First-principles data

Within ωB97M-V//PBE0-D3(BJ) in PySCF, the gas-phase reaction WCl5(NiPr2) → WCl5 + NiPr2 (remark: not checked against measurements; unsure, as CCSD(T) disagrees; spin-orbit coupling is treated only roughly) is found to have a bond dissociation enthalpy at 298 K of 157.0 kJ/mol.

Within r2SCAN meta-GGA, an O atom (bonded to 4 In; 3.52 Å from the defect) at interstitial H (charge +1; as a hydroxyl; nearest metals Zn at 2.4 Å, Zn at 2.4 Å, In at 2.7 Å, In at 2.7 Å and In at 2.7 Å) in a-InGaZnO4 at a low density of 5.24 g/cm³ (remark: not checked against measurements; a learned potential made the glass; without the cell's charged background, about 0.2 eV higher per unit of positive charge; with the core hole its sign may differ) is found to have an initial-state O 1s binding-energy shift (relative to its element's mean in the defect-free film) of 0.20 eV and an initial-state O 1s binding-energy shift (relative to the same atom without the defect) of 0.17 eV.